[r²SCAN] Li4BaAg2 (space group P42/mnm): Li-site V_zz = 0.07 ×10²¹ V/m², asymmetry parameter of the electric field gradient at Li = 0.21, magnitude of C_Q(Li) = 0.064 MHz, max. NQR freq. (Li) = 0.032 MHz, Ba-site V_zz = -2.59 ×10²¹ V/m², asymmetry parameter of the electric field gradient at Ba = 0.81
[r²SCAN+rVV10] Cs2AsTe3 (space group P21/c): electron effective mass m* = 0.80 mₑ
[r²SCAN] WFe2Ir (space group I-4m2): density of states at the Fermi level with spin-orbit coupling = 0.74 per eV per atom, E_coh with spin-orbit coupling = 5.81 eV per atom
[r²SCAN+rVV10] PbPaCl6 (space group P-31c): ab-plane effective electron mass = 5.0 mₑ, m_e* along c = 4.9 mₑ